SCAN+rVV10 run on In3BP4 (No. 38) finished: enthalpy of formation = -0.06 eV/atom
AM05 run on Co5NiCu (No. 107) (remark: doubtful: it includes the strain energy of another functional's geometry) finished: enthalpy of formation = 0.06 eV/atom
PET-OMat-S (machine-learned potential) run on ScTi2InN (No. 123) finished: enthalpy of formation = -0.96 eV/atom
PET-MAD-S 1.6 (machine-learned potential) run on V2PdAuS4 (No. 149) finished: enthalpy of formation = -0.86 eV/atom
LDA run on CrMoB2 (No. 38) (remark: doubtful: it includes the strain energy of another functional's geometry) finished: enthalpy of formation = -0.52 eV/atom
optB88-vdW run on ReSTe (P63mc) finished: enthalpy of formation = -0.05 eV/atom
optB88-vdW run on FeAl2 (Fddd) (remark: doubtful: it includes the strain energy of another functional's geometry) finished: enthalpy of formation = -0.31 eV/atom; vs experimental value: FeAl2 (P-1): formation enthalpy -81.59 kJ/mol (298 K)
r2SCAN run on TiTa3C2 (C2/m) finished: enthalpy of formation = -0.74 eV/atom
MS-B86bl run on NbRuGe (No. 187) finished: enthalpy of formation = -0.47 eV/atom
HSE06 run on GeSeS (No. 10) (remark: doubtful: it includes the strain energy of another functional's geometry) finished: enthalpy of formation = 0.04 eV/atom
WC run on IrCoGa2 (No. 123) finished: enthalpy of formation = -0.35 eV/atom
vdW-DF2 run on Ba2Sr2SnS5 (No. 1), P1 ordered phase, 44% dissimilar pairs (remark: doubtful: it includes the strain energy of another functional's geometry) finished: enthalpy of formation = -2.02 eV/atom
rVV10 run on USn (No. 221) finished: enthalpy of formation = 0.00 eV/atom
optB88-vdW run on NaPbLaBr6 (P3) (remark: doubtful: it includes the strain energy of another functional's geometry) finished: enthalpy of formation = -2.13 eV/atom
LDA run on RbKNaBi (P63mc) finished: enthalpy of formation = -0.44 eV/atom
HSE06 run on Ba2Cu2STeF2 (No. 99) finished: enthalpy of formation = -2.18 eV/atom